Calculated properties

compound, system, method, remark, binding energy Eb of the nickel 2p3/2 level with respect to the Fermi energy after calibration to one experimental line [eV]
"bare NiSi(010), in the setting Pnma, whose b is the shortest axis", "surface Ni atom (bonded to 4 Si, and to Ga of the adsorbate; 0.1 Å below the adsorbate-free surface's top heavy atom) beside reacted GaMe3 (split into CH3Ga (on Ni and Si) and 2 × CH3 (on Si)), coverage 0.89 per nm²", r2SCAN ΔSCF on r2SCAN+rVV10 geometries, "its lab check passed, but had no case like this; the thin slab distorts; the surface is metastable, as it has a lower form; its calibration, in a metal, may not carry over; other products may be lower", 853.17